{"compound": "amorphous SiO2 with 4.1 OH per nm², carrying the product of O-H* + Mo(C6H6)2 → O-Mo(C6H6)(C6H6·H)*", "system": "H2 adsorbed, 1.45 nm² supercell, gas pressure 10 Pa", "method": "transition-state theory on rev-vdW-DF2//r2SCAN+rVV10", "remark": "not checked against measurements; one patch of a glass that a learned potential made; the precursor's own reaction is doubtful; the slab has a lower form", "log10 of the equilibrium fractional coverage of the molecular (non-dissociated) precursor state at 250 °C, ignoring its reactions": -8.1}